Simulation summary

rev-vdW-DF2 gives a free-standing 2D crystal of HfPt3Se4Te4 (P3m1) (2-layer stack) (remark: doubtful) an electron affinity of 5.45 eV. PW91 predicts that a slab cut parallel to the (11-20) plane of CdSiAs2 (thickness: approx. 8 Å, indexing: ordered cell, substitution: Sb for outermost As) has an electron affinity of 4.34 eV. WC gives a free-standing 2D crystal of 3R-MoSe2 (2-layer stack) (remark: doubtful) an electron affinity of 3.93 eV. PBEsol predicts that the (11-20) surface of GeSiCSn (P3m1) (film 3.7 angstroms in thickness) has an electron affinity of 4.09 eV. HSE06@PBE predicts that the (100) surface of MgSiO3 (C2/m) (film 18.9 angstroms in thickness) has an electron affinity of 2.82 eV. HSE06@PBE gives the (101) surface of scheelite-type HfGeO4 (film 8.8 angstroms in thickness) an electron affinity of 2.41 eV. WC predicts that the (100) surface of LiCuO2 (C2/m) (7.5 Å film) has an electron affinity of 5.82 eV. PBEsol predicts that the (100) surface of ordered In0.4Ga0.6As (C2) (film 13.9 angstroms in thickness) has an electron affinity of 3.90 eV. LDA predicts that the (100) surface of GeSiO4 (P-421m) (4.3 Å film) has an electron affinity of 5.65 eV. PBE predicts that the (110) surface of tetragonal AgGaS2 (film 7.9 angstroms in thickness) has an electron affinity of 4.05 eV. PBEsol predicts that the (11-20) surface of Cd3Zn2S3Se2 (R3m) (film 8.1 angstroms in thickness) has an electron affinity of 4.18 eV. LDA predicts that the (010) surface of Ga3AlP3As (Cm) (film 9.8 angstroms in thickness) has an electron affinity of 4.61 eV. PBE+D4 gives the (100) surface of NaAuO2 (C2/m) (8.9 Å film) an electron affinity of 4.68 eV. MS2 predicts that a free-standing 2D crystal of 2H-CdI2 (2-layer stack) has an electron affinity of 3.79 eV. LDA predicts that the (0001) surface of α-quartz SiO2 (P3121) (7.3 Å film) has an electron affinity of 5.22 eV. Experimentally, SiO2 (amorphous) has an electron affinity of 0.9 eV (300 K, approximate). PBEsol+D3 predicts that the (11-20) surface of Cd2Zn2S3Te (P3m1) (film 8.1 angstroms in thickness) has an electron affinity of 3.91 eV.